DFT results

harmonic transition-state theory on optB88-vdW//rev-vdW-DF2 run on bond-breaking step HCHO* → CH2* + oxygen adatom on ruthenium (0001) with a preadsorbed PF3 density of 2.9 nm⁻², periodic surface cell of 1.02 square nanometres (remark: the same calculation in rev-vdW-DF2 missed its lab check on clean surfaces' barriers; any barrier to entering the layer is left out) finished: log10 of the reaction probability per collision from the gas (300 °C, if the layer doesn't block it) = -0.1